formula & system & functional & remark & result \\
\hline
SiPh(OMe)3 adsorbed on hydroxylated monoclinic HfO2(-111), with 2.3 terminal OH and 2.3 bridging OH per nm² & undissociated, 0.76 molecules/nm² & r2SCAN+rVV10 & not checked against measurements & binding energy to the surface (negative if bound) -2.31 eV \\
TiCl$_{4}$ adsorbate on the clean (111) surface of rhodium & undissociated, 1.01 molecules/nm² & rev-vdW-DF2 & the same calculation in r2SCAN+rVV10 missed its lab check & binding energy to the surface (negative if bound) -2.43 eV \\
adsorbed HCl on alpha-quartz SiO$_{2}$(0001), 9.7 geminal SiOH/nm² & undissociated, 0.70 molecules/nm² & ωB97M-V//r2SCAN+rVV10 & the same calculation in r2SCAN+rVV10 missed its lab check & binding energy to the surface (negative if bound) -0.19 eV \\
BuSH adsorbed on TiN(111), with a full layer of O in the places of the next N, and H on one O in three & undissociated, 1.08 molecules/nm² & rev-vdW-DF2 & not checked against measurements; an idealized termination & binding energy to the surface (negative if bound) -0.79 eV \\
SiI$_{2}$ adsorbed on the Si-terminated (112) surface of tetragonal MoSi$_{2}$ & - & r2SCAN+rVV10//rev-vdW-DF2 & the same calculation in rev-vdW-DF2 missed its lab check; a pose with a barely broken bond is lower; some starts fell apart, so it may be short-lived & ΔE$_{ads}$ (negative for stable adsorption) -2.71 eV; formation energy referenced to gas-phase HI, SiH$_{4}$ and H$_{2}$ -2.53 eV \\
Hf(NEt2)4 adsorbed on Si0.5Ge0.5(100)-(2×1), with one H on each dimer atom & undissociated, 0.41 molecules/nm² & RPBE-D3//r2SCAN+rVV10 & not checked against measurements; one random arrangement of the alloy & binding energy to the surface (negative if bound) -0.71 eV \\
MeOH adsorbed on β-Si3N4(0001) with 6.0 NH2 and 6.0 NH per nm² & undissociated, 0.67 molecules/nm² & RPBE-D3//r2SCAN+rVV10 & not checked against measurements & binding energy to the surface (negative if bound) -0.53 eV \\
cyclo[C(CH$_{2}$CH$_{3}$)(SiI$_{3}$)CHCHCHCH]* on Si-terminated NiSi$_{2}$(111) & - & r2SCAN+rVV10//rev-vdW-DF2 & the same calculation in rev-vdW-DF2 missed its lab check & ΔE$_{ads}$ (negative for stable adsorption) -1.21 eV; E$_{form}$ using CH$_{4}$, SiH$_{4}$, HI and H$_{2}$ gases as references 4.66 eV \\
EtOH adsorbed on fluorinated wurtzite ZnO(10-10), with 11.9 F per nm² & undissociated, 0.75 molecules/nm² & rev-vdW-DF2//r2SCAN+rVV10 & not checked against measurements; the surface is metastable, as it has a lower form & binding energy to the surface (negative if bound) -0.93 eV \\
CH3F adsorbed on bare Cu(111) & coverage 1.14 per nm², intact & r2SCAN+rVV10 & this method missed its lab check & binding energy to the surface (negative if bound) -0.28 eV \\
Si$_{2}$Cl$_{6}$/OH:4H-SiC(0001), with each top-layer Si bonded to a single OH & undissociated, 1.02 molecules/nm² & HSE06-D3//r2SCAN+rVV10 & not checked against measurements; an idealized termination & binding energy to the surface (negative if bound) -0.59 eV \\
AlH$_{2}$Cl adsorbate on W(110) & - & r2SCAN+rVV10//rev-vdW-DF2 & the same calculation in rev-vdW-DF2 missed its lab check; some starts fell apart, so it may be short-lived & ΔE$_{ads}$ (negative for stable adsorption) -3.86 eV; formation energy with Al(s), HCl(g) and H$_{2}$(g) as reference states -3.96 eV \\
pyridine adsorbed on Si(111), with one H on each top Si atom & undissociated, 0.87 molecules/nm² & ωB97M-V//r2SCAN+rVV10 & not checked against measurements & binding energy to the surface (negative if bound) -0.39 eV \\
NbCl$_{5}$ adsorbed on monolayer MoS$_{2}$ (freestanding) & undissociated, 0.72 molecules/nm² & r2SCAN+rVV10 & not checked against measurements & binding energy to the surface (negative if bound) -0.46 eV \\
GeH$_{4}$ on the unhydroxylated, clean rutile SnO$_{2}$(110) slab & undissociated, 0.78 molecules/nm² & RPBE-D3//r2SCAN+rVV10 & not checked against measurements; depends on the slab's thickness; at best metastable, as a reacted form is lower in r2SCAN+rVV10 & binding energy to the surface (negative if bound) -0.46 eV \\
CH$_{3}$CH$_{2}$NHCH$_{3}$ adsorbate on Ru(0001) & - & r2SCAN+rVV10//rev-vdW-DF2 & the same calculation in rev-vdW-DF2 missed its lab check & ΔE$_{ads}$ (negative for stable adsorption) -1.64 eV; formation energy referenced to gas-phase CH$_{4}$, NH$_{3}$ and H$_{2}$ 1.10 eV \\